Simulation summary

reaction Ir(C2H4)2(acac)* → Ir(C2H4)2* + acac* on Ir(211) precovered with 6.6 CH3 per nm², 1.82 nm² cell, acac: acetylacetonate / rev-vdW-DF2 (remark: the barrier may be far too high, as the path may not begin at the reactant's lowest pose; DFT didn't follow the whole path) / Ir-O bond length in the transition state (breaking bond): 2.37 angstrom / ν_imag of the transition state (magnitude, slab frozen): 58 cm⁻¹ / q_ads(TS), net Bader charge: -0.12 e / zero-point energy correction to the forward activation energy: -0.05 eV